Q: What does r2SCAN+rVV10 give for As₂SeS₂ (space group C2/m, monoclinic)?
A: The bulk modulus is 24 GPa.

Task: estimate the r²SCAN result for CaMg₁₅Ge₁₆AsN₃₁ (space group P1, triclinic).
Answer: energy above competing phases 65 meV/atom